Computed values

Calculations on RbAsTe2 in R3m with LAK (remark: doubtful: it includes the strain energy of another functional's geometry) yield an enthalpy of formation of -0.34 eV/atom.